Computed values

* Ho2GaSe (space group Cmcm, no. 63): r2SCAN ρ_ph(300 K) along the best-conducting direction (r2SCAN, SOC-corrected where applicable) 25.01 μΩ·cm
* ScNiCu2 (space group I4/mmm): r2SCAN ρ_ph(300 K) along the best-conducting direction (r2SCAN, SOC-corrected where applicable) 9.86 μΩ·cm